At the rev-vdW-DF2 level, the elementary step CH2C(CH2)CH2O* → TMM* + O* on Ru(10-15) (TMM = trimethylenemethane) (tmm: trimethylenemethane) shows a C-O distance in the transition state (breaking bond) of 2.04 Å, a magnitude of the transition state's imaginary frequency (rigid slab) of 243 cm-1, a net Bader charge on the adsorbate in the transition state of -1.08 e and a zero-point correction to the forward barrier of -0.09 eV.